Formula, Space group, System, Theory, Remark, Result
Pd3Ta4Te16, "C2/m, no. 12", "r²SCAN geometry, b < c < a setting", HSE06 + Boltzmann transport with a constant relaxation time, "the same calculation in r2SCAN missed its lab check on Hall coefficients for a constant mean free path; without dispersion, so weakly bound layers or chains may lie too far apart; the mean Hall coefficient's sign depends on the scattering that is assumed; may not be converged; so anisotropic that a polycrystal's value can lie far from the mean", "orientation-averaged normal Hall coefficient at 295 K (low field, negative for n-type conduction) 2.82 ×10⁻¹⁰ m³/C"
PtMg3, "P6_3cm, no. 185", after r2SCAN structural relaxation, PBEsol + Boltzmann transport with a constant relaxation time, the same calculation in r2SCAN missed its lab check on Hall coefficients for a constant mean free path; may not be converged, "ordinary RH (B ∥ a, B → 0, 295 K) 3.20 ×10⁻¹⁰ m³/C; ordinary weak-field Hall coefficient at 295 K with the field along the c axis (negative for electron-like carriers) 0.805 ×10⁻¹⁰ m³/C; orientation-averaged normal Hall coefficient at 295 K (low field, negative for n-type conduction) 2.40 ×10⁻¹⁰ m³/C"
PtYGe2, "Immm, no. 71", "relaxed using the r2SCAN functional, a the shortest axis and c the longest", LAK + Boltzmann transport with a constant mean free path, the same calculation in r2SCAN missed its lab check; so anisotropic that a polycrystal's value can lie far from the mean, "ordinary RH (B ∥ a, B → 0, 295 K) 7.49 ×10⁻¹⁰ m³/C; normal Hall coefficient at 295 K (low field along b, negative for n-type conduction) 3.25 ×10⁻¹⁰ m³/C; ordinary weak-field Hall coefficient at 295 K with the field along the c axis (negative for electron-like carriers) 8.60 ×10⁻¹⁰ m³/C; orientation-averaged normal Hall coefficient at 295 K (low field, negative for n-type conduction) 6.45 ×10⁻¹⁰ m³/C"